With PBEsol, we obtain for CaGe3Te4 (No. 6) an optical extinction coefficient at a wavelength of 193 nm of 2.029.